Compound & Symmetry & Case & Theory & Computed gap between filled and empty levels [eV] \\
\hline
InGa3P2As2 & R3m & Se substituting for P (next to 3 Ga and 1 In), 1 in 8 & TPSS & 0.000 \\
cubic Sn$_{7}$Ru$_{3}$ & Im$\bar{3}$m, No. 229 & substitutional Ag impurity at the Sn site (7-fold site), 1-in-28 replacement & DFT (PBEsol) & 0.000 \\
rhombohedral ordered Sc$_{0.625}$Al$_{0.375}$N & R$\bar{3}$m, No. 166 & substitutional As impurity at the N site (site 3 of 4), 12.5% As doping & WC & 0.000 \\
tetragonal Ga$_{2}$HgPo$_{4}$ & I$\bar{4}$2m, No. 121 & substitutional Al impurity at the Ga site, 1-in-10 replacement & DFT (PBEsol) & 0.000 \\